InCuTiMg, (110)-oriented film, about 11 Å thick, with Al for the outermost In
functional: PBEsol+DMFT
largest paramagnetic-state d-shell local moment at long times: 0.670 μB
largest instantaneous d-shell moment m_inst: 1.808 μB
QP mass enhancement: 1.448

BiTiSe2 [P-6m2, no. 187]
functional: SevenNet-l3i5 (machine-learned potential)
elastic stiffness constant C44: 5.32 GPa
Poisson's ratio (Voigt–Reuss–Hill average): 0.347

Sn3InLa12 [P4/mmm, no. 123]
functional: r2SCAN
electronic density of states near the Fermi level (within about 0.4 eV): 1.165 states/eV per atom

Mg3Y4Ru2 [P2/m], neutral Ru-on-Mg antisite (10-fold site), 36-atom cell, from the pure elements
functional: PET-MAD-S 1.6 (machine-learned potential)
formation energy E_f: 0.5 eV

WTaGe2Si2 [P4/mmm, no. 123]
functional: PBEsol
softest optical mode frequency at q = 0 (negative if unstable): 128.1 cm⁻¹

Ag12CuAu [Cmmm]
functional: PBEsol
ΔEf: 0.0 eV atom⁻¹

Mg14CuAl [P-6m2], neutral Cu interstitial, 48-atom cell
functional: r2SCAN
largest displacement of a host atom: 0.657 Å

Al2Ti2Hf(100) surface [P4/mbm, no. 127], 11.1 Å film
functional: optB88-vdW
remark: doubtful: it includes the strain energy of another functional's geometry
specific surface energy: 2.1 J/m^2

PbSnSSe [P21/m], (010) surface, 8.4 Å film
functional: HSE06
calculated band gap Eg: 1.8 eV

CoLaBC(100) surface [P4/nmm, no. 129], 9.3 Å film
functional: HSE06
remark: doubtful
work function Φ: 2.9 eV

Ta2Ru3Pd3 [Pmmm]
functional: HSE06
electronic density of states near the Fermi level (within about 0.4 eV): 0.454 states/eV per atom

Al6PAs5 [C2, no. 5], V_Al⁰ (site 1 of 3), 48-atom cell, from the pure elements
functional: r2SCAN
formation energy E_f: 4.8 eV

Al6Sc2Y(10-10) surface [P6/mmm, no. 191], 6.7 Å film
functional: r2SCAN
average nearest-neighbor distance: 2.764 Å
extent of the slab's atomic coordinates along the surface normal: 4.767 Å
minimum interatomic distance: 2.568 Å

ordered Cd0.6Hg0.4S0.8Se0.2(100) surface [I-4m2, no. 119], 8.3 Å film
functional: PBEsol
IP: 5.6 eV

Al3PAs2 [Pm, no. 6], P_Al⁰ (site 3 of 6), 48-atom cell, from the pure elements
functional: revTPSS
remark: doubtful: it includes the strain energy of another functional's geometry
formation energy E_f: 2.9 eV

Rh3Ti [P63/mmc, no. 194]
functional: PBEsol
electronic density of states near the Fermi level (within about 0.2 eV): 0.855 states/eV per atom